Simulation summary

r2SCAN with semicore states gives an In atom (bonded to 5 O at 2.06 to 2.40 Å) in low-density amorphous structure of InGaZnO₄ at 5.53 grams per cubic centimetre (non-defective cell, melt-quench realization 6) (remark: such values missed their lab check, which had only other elements; a learned potential made the glass) a quadrupole coupling C_Q of ¹¹⁵In of -348 MHz.